When cubic inverse perovskite SnBa₃N is calculated with vdW-DF2 (remark: without LO-TO splitting), the highest-frequency Γ mode without LO–TO splitting is 106 1/cm.